Simulation summary

Zr4NiBi2 [I4/mcm], (101) surface, 6.9 Å film by DFT-PBEsol => E_vac − EF 3.6 eV
HoPd2Si2 [I4/mmm], (100) surface, 4.1 Å film by DFT (r2SCAN) (remark: doubtful: the cell isn't fully relaxed) => E_vac − EF 4.2 eV